First-principles data

slab model of the orthorhombic Pbcn Hf₀.₅Zr₀.₅O₂ (100) surface (free-standing, 6 cation layers), indexed on a 4.9 × 5.7 × 5.2 Å cell, Hf and Zr in alternate planes, at +1.5% biaxial strain, bare by r2SCAN+rVV10 (remark: not checked against measurements) -> vertical distance from cation layer 1 to cation layer 2, counted from the surface and averaged over the upper and lower faces 2.420 Å, vertical distance from cation layer 2 to cation layer 3, counted from the surface and averaged over the upper and lower faces 2.435 Å, vertical distance from cation layer 3 to cation layer 4, counted from the surface and averaged over the upper and lower faces 2.431 Å
amorphous indium-zinc oxide (2:1 In:Zn), Zn atom (bonded to 4 O; 2.18 Å from the defect) at interstitial H (charge -1; as a hydroxyl; nearest metals Zn at 2.2 Å, In at 2.6 Å, Zn at 2.9 Å, In at 3.1 Å and In at 3.1 Å) by HSE06 on r2SCAN geometries (remark: such values missed their lab check; a learned potential made the glass; the structure isn't a minimum in HSE06; it may ionize in a larger cell; metals trap two of the electrons, and in HSE06 such forms are almost never as stable as charge +1; includes a lasting rearrangement of the glass) -> QCC C_Q for Zn-67 31.7 MHz